First-principles data

crystal  symmetry  case  method  result
PbO  -  sheet  GLLB-SC  electron band mass 0.41 m_0
Fe2CoMn  R3m, #160  -1.5% biaxial strain in the (0001) plane  DFT-PBEsol  net magnetic moment μ 0.82 μB per atom